| crystal | symmetry | functional | result |
|---|---|---|---|
| RbIF6 | R-3 | SevenNet-0 (machine-learned potential) | single-crystal elastic constant C44 4.11 GPa; ν_H 0.200; longitudinal sound velocity v_l (polycrystalline) 1.940 km s⁻¹; polycrystalline transverse sound velocity 1.188 km s⁻¹; Debye temperature from elastic constants 147.4 K |
| In2Ga3S2 | R-3m | PET-OMAD-S (machine-learned potential) | single-crystal elastic constant C44 18.22 GPa; ν_H 0.416 |
| Tl2Ga2In3P7 | R3m | PET-OMat-S (machine-learned potential) | single-crystal elastic constant C44 27.81 GPa; ν_H 0.268; longitudinal sound velocity v_l (polycrystalline) 4.376 km s⁻¹; polycrystalline transverse sound velocity 2.464 km s⁻¹; Debye temperature from elastic constants 277.8 K |
| CoPdSn2 | P-3m1 | PET-OMat-S (machine-learned potential) | single-crystal elastic constant C44 72.91 GPa; ν_H 0.329; longitudinal sound velocity v_l (polycrystalline) 4.320 km s⁻¹; polycrystalline transverse sound velocity 2.183 km s⁻¹; Debye temperature from elastic constants 273.6 K |
| IrV3Zr2 | R-3m | MACE-MPA-0 (machine-learned potential) | single-crystal elastic constant C44 57.48 GPa; ν_H 0.355; longitudinal sound velocity v_l (polycrystalline) 5.239 km s⁻¹; polycrystalline transverse sound velocity 2.485 km s⁻¹; Debye temperature from elastic constants 326.1 K |
| NbTa4HfC6 | P3m1 | PET-MAD-S 1.6 (machine-learned potential) | single-crystal elastic constant C44 204.9 GPa; ν_H 0.253; longitudinal sound velocity v_l (polycrystalline) 5.897 km s⁻¹; polycrystalline transverse sound velocity 3.391 km s⁻¹; Debye temperature from elastic constants 499.2 K |
| SnHgNa2Se4 | I-4 | SevenNet-0 (machine-learned potential) | single-crystal elastic constant C44 9.05 GPa; ν_H 0.382; longitudinal sound velocity v_l (polycrystalline) 2.736 km s⁻¹; polycrystalline transverse sound velocity 1.197 km s⁻¹; Debye temperature from elastic constants 126.7 K |
| YLiSeTe | P3m1 | PET-MAD-S 1.6 (machine-learned potential) | single-crystal elastic constant C44 6.84 GPa; ν_H 0.327 |